Within r2SCAN, BaSnRuO$_{6}$ (space group P$\bar{3}$1c, trigonal) is found to have a max. atomic-sphere spin moment m$_{s}$ of 0.97 μB.

Within r²SCAN+U, KAcCuO$_{3}$ (space group C2/m, monoclinic) is found to have a max. atomic-sphere spin moment m$_{s}$ of 0.53 μB.

YFeRuGe2 (space group I-4m2) was studied in r2SCAN, where its max. atomic-sphere spin moment m$_{s}$ equals 2.79 μB.

Sc$_{2}$Ti$_{4}$O$_{9}$ (space group Cc, monoclinic) was studied in r²SCAN+U, where its max. atomic-sphere spin moment m$_{s}$ equals 0.66 μB and its energy difference E$_{non}$-AM − E$_{AM}$ between the most stable non-altermagnetic and altermagnetic orders equals -1.7 meV per magnetic atom.